Simulation summary

## NaPtB (Pbam)
r²SCAN results
bandwidth of hyperbolic dispersion: 0.21 eV
chroma: 21
lightness in CIE L*a*b* colour space: 48
redness (a*): 0.00
b*: -21
minimum plasma energy over polarizations: 2.87 eV

## Mg₄Cd₂In₂Te (P3̄m1)
r²SCAN results
bandwidth of hyperbolic dispersion: 0.00 eV
chroma: 1
lightness in CIE L*a*b* colour space: 92
redness (a*): -1
b*: 0.00
minimum plasma energy over polarizations: 3.81 eV

## ScRh₆SiP₃ (P6̄)
r²SCAN results
bandwidth of hyperbolic dispersion: 0.00 eV
chroma: 4
lightness in CIE L*a*b* colour space: 77
redness (a*): -3
b*: 3
minimum plasma energy over polarizations: 2.02 eV

## hexagonal Sb2Te (P-3m1)
r²SCAN results
bandwidth of hyperbolic dispersion: 0.00 eV
chroma: 4
lightness in CIE L*a*b* colour space: 86
redness (a*): 1
b*: -3
fraction of incident solar radiation absorbed by a flat surface: 36 %

## Pt₁₃In₉ (C2/m)
r²SCAN results
bandwidth of hyperbolic dispersion: 0.00 eV
chroma: 8
lightness in CIE L*a*b* colour space: 79
redness (a*): 1
b*: 8
minimum plasma energy over polarizations: 2.81 eV

## BiPtS (Imma)
r²SCAN results
bandwidth of hyperbolic dispersion: 0.00 eV
chroma: 3
lightness in CIE L*a*b* colour space: 76
redness (a*): 3
b*: 1
minimum plasma energy over polarizations: 4.99 eV

## KBi₂Po₂ (R3̄m)
r2SCAN+rVV10 results
bandwidth of hyperbolic dispersion: 0.41 eV
chroma: 13
lightness in CIE L*a*b* colour space: 71
redness (a*): -5
b*: -12
minimum plasma energy over polarizations: 0.93 eV

## Pd6In2B (Fm-3m)
r²SCAN results
bandwidth of hyperbolic dispersion: 0.00 eV
chroma: 9
lightness in CIE L*a*b* colour space: 84
redness (a*): 0.00
b*: 9
minimum plasma energy over polarizations: 4.29 eV

## RhBi₂ (P2₁/c)
r²SCAN results
bandwidth of hyperbolic dispersion: 0.00 eV
chroma: 2
lightness in CIE L*a*b* colour space: 80
redness (a*): 0.00
b*: -2
minimum plasma energy over polarizations: 1.40 eV

## Ti₃SnC (Pm3̄m)
r²SCAN results
bandwidth of hyperbolic dispersion: 0.00 eV
chroma: 4
lightness in CIE L*a*b* colour space: 74
redness (a*): 3
b*: 3
minimum plasma energy over polarizations: 1.14 eV

## BaRu₂Sb₂ (I4/mmm)
r²SCAN results
bandwidth of hyperbolic dispersion: 0.00 eV
chroma: 13
lightness in CIE L*a*b* colour space: 74
redness (a*): -4
b*: 12
minimum plasma energy over polarizations: 2.88 eV

## MgPt₄Ga₄ (R3̄m)
r²SCAN results
bandwidth of hyperbolic dispersion: 0.00 eV
chroma: 14
lightness in CIE L*a*b* colour space: 80
redness (a*): 4
b*: 14
minimum plasma energy over polarizations: 4.42 eV